Computed values

Task: estimate the PBE result for Mn2O6TiZr (R3, rhombohedral) (-0.75% equibiaxial strain in (0001)).
Answer: calculated E_gap 1.21 eV

Q: What does r²SCAN+D3(BJ) give for ReS4W (Cm, monoclinic) (+3% equibiaxial strain in (100))?
A: The calculated E_gap is 0.00 eV.

Task: estimate the HSE06@PBE result for CdF8Mg3 (Pm-3m, cubic).
Answer: calculated E_gap 6.66 eV

Q: What does mBJ give for Al6BGaN8 (P-42m, tetragonal)?
A: The calculated E_gap is 4.66 eV.

Task: estimate the PBE result for LiNbO3-type MnO3Sn.
Answer: calculated E_gap 0.00 eV

Task: estimate the PBEsol0 result for Si3Sn (R3m, rhombohedral) (uniaxial strain ∥ [0001]: -3%).
Answer: calculated E_gap 1.28 eV

Task: estimate the LDA result for Al5InP6 (P3m1, trigonal).
Answer: calculated E_gap 0.96 eV

Q: What does r²SCAN+D4 give for CaGa2P2 (P63/mmc, hexagonal) (+2.4% equibiaxial strain in (0001))?
A: The calculated E_gap is 0.35 eV.

Task: estimate the PBE+D3(BJ) result for InAl2N3 (P-3m1).
Answer: calculated E_gap 1.55 eV

Q: What does PBEsol give for CGe2Si (P-4m2, tetragonal) (-2% equibiaxial strain in (100))?
A: The calculated E_gap is 0.00 eV.

Q: What does r2SCAN give for Fe2HoSn2 (I4/mmm, tetragonal) (in the HoRu2Sn2 lattice)?
A: The calculated E_gap is 0.00 eV.

Task: estimate the HSE06@PBE result for BaO6SnZr2 (Pmm2, orthorhombic).
Answer: calculated E_gap 4.18 eV